At the DD-PBE0 on HSE06 geometries level, the Si-La pair (Si_Zr–La_Zr) in monoclinic ZrO₂ (charge 0, spin 1/2, about C1 symmetry, nucleus: Zr with 7 O at 2.08 to 2.27 Å, 2.27 Å from the atom with the most spin) (remark: a lower, rearranged state exists; the isotropic part lacks core polarization) shows an axial hyperfine parameter b of ⁹¹Zr (defined by A∥ = a + 2b) of -0.35 MHz.